Simulation summary

Compound, Symmetry, Functional, Result
trigonal ZnScNpO6, "P-31c, #163", hybrid DFT (HSE06), calculated E_g (direct) 2.72 eV; calculated band-gap energy (incl. SOC) 2.44 eV; calculated smallest same-k valence-to-conduction gap with SOC 2.48 eV
monoclinic Sc5HfN5, "C2/m, #12", DFT (r2SCAN), volume-normalized absorption cross section of a small nanosphere in water (400–700 nm) 24 μm²/μm³; volume-normalized absorption cross section of a small nanosphere in water (700–1350 nm) 13 μm²/μm³
trigonal SrZnSnF6, "P312, #149", DFT (r2SCAN), distance between the nearest zinc and fluorine atoms 2.05 Å; distance between the nearest strontium and fluorine atoms 2.40 Å; distance between the nearest tin and fluorine atoms 2.42 Å
monoclinic Sr2Mg6Al, "C2/m, #12", DFT (r2SCAN), EFG V_zz (Sr) -1.34 ×10²¹ V/m²; η of the EFG at Sr 0.50; magnitude of C_Q(Sr) 9.88 MHz; highest zero-field quadrupole resonance frequency of the Sr nuclei 1.61 MHz; EFG V_zz (Al) -1.57 ×10²¹ V/m²; η of the EFG at Al 0.22
orthorhombic LiSrLaO3, "Pnma, #62", DFT (r2SCAN), electron effective mass 1.20 m_e
TlV(SO4)2, R-3, r2SCAN+U, density-of-states mass of conduction electrons 5.5 m_e; effective density of states in the conduction band at room temperature 3.2e+20 cm⁻³; ΔE to next CB (same spin) 1.96 eV; energy offset to the CBM of the other spin channel 1.30 eV; effective hole mass 6.2 m_e; effective hole mass for density of states calculations 8.2 m_e
orthorhombic Cu6Au5Ge, "Immm, #71", DFT (r2SCAN), real part of the relative permittivity at 633 nm -14; imaginary part of the dielectric function at 633 nm 10
orthorhombic Ag3PtCl8, "C222, #21", r2SCAN+rVV10, ρ × λ (worst axis) 345 ×10⁻¹⁶ Ω m²; charge-current spin polarization P_j 11 %
tetragonal Au6SnSb, "I4/mmm, #139", DFT (r2SCAN), real part of the relative permittivity at 633 nm -13; imaginary part of the dielectric function at 633 nm 24
triclinic La13Mg2, "P-1, #2", DFT (r2SCAN), 5d orbital population per La atom (occupied states) 2.4; occupied La 5d band center relative to the Fermi level -0.92 eV; 4f orbital population per La atom (occupied states) 0.1; occupied La 4f band center relative to the Fermi level -0.58 eV
trigonal KAgPtF6, "P-31c, #163", hybrid DFT (HSE06), calculated E_g (direct) 4.00 eV; calculated band-gap energy (incl. SOC) 3.89 eV; calculated smallest same-k valence-to-conduction gap with SOC 3.99 eV
LiScP2O7, P21, DFT (r2SCAN), rigidity modulus 42.6 GPa; Young's modulus of elasticity 103 GPa; Poisson ratio 0.21; mass density 2.72 g cm⁻³; bulk modulus of elasticity 50.0 GPa; universal anisotropic index 1.2
monoclinic C8H19AlCl2N2, "P21, #4", r2SCAN+rVV10, electron effective mass 1.10 m_e
rhombohedral Cs2AgPu3O12, "R-3m, #166", r2SCAN+U, calculated bandgap energy 1.01 eV
cubic HfNi4Pd, "F-43m, #216", DFT (r2SCAN), imaginary part of the dielectric constant due to interband transitions at 3 eV 11; imaginary part of the dielectric constant due to interband transitions at 5 eV 10
YUCl6, R-3, r2SCAN+U, E_form -2.41 eV atom⁻¹